Calculated properties

rhombohedral Sr₂PtAl (space group R3m), -1% uniaxial strain along [11-20]
functional: MACE-MPA-0 (machine-learned potential)
remark: without LO-TO splitting
highest optical phonon frequency at Γ: 275 cm-1

SiGe3S8 (space group P1)
functional: r²SCAN+D3(BJ)
ΔHf: -0.6 eV/atom